Computed values

ωB97M-V//ωB97X-D3(BJ) run on gas-phase ion-pair formation e⁻ + MeOH → CH2OH⁺ + H⁻ + e⁻, parent molecule: methanol (remark: not checked against measurements) finished: thermodynamic energy threshold E_thr at 0 K = 10.76 eV